Q: What does r2SCAN meta-GGA give for Ag5MgS4 in Immm?
A: The ratio of absorption cross-section to particle volume for a small sphere suspended in water at wavelengths of 400 to 700 nm is 5.6 μm²/μm³ and the ratio of absorption cross-section to particle volume for a small sphere suspended in water at wavelengths of 700 to 1350 nm is 11 μm²/μm³.